r2SCAN+rVV10 predicts that a Fm-3m Pd (110)/Ia-3 Dy$_{2}$O$_{3}$ (110) junction has a shortest interatomic distance across the interface of 2.05 Å and an interface dipole barrier of 2.12 eV.